Calculated properties

Compound	Symmetry	System	Theory	Largest displacement magnitude among host-lattice atoms [Å]
AgTlS	Pnma, #62	neutral copper at an interstitial site, cell size N_atoms = 24	r2SCAN	0.435
SrYAgSe3	C2/m, #12	neutral native selenium interstitial, cell size N_atoms = 36	HSE06	1.154
Ta2VN3	P-6m2, #187	neutral boron at an interstitial site, cell size N_atoms = 24	PBEsol	0.072
NaNpCO5	Pmn21	neutral Na interstitial, 32-atom cell	PBEsol	0.198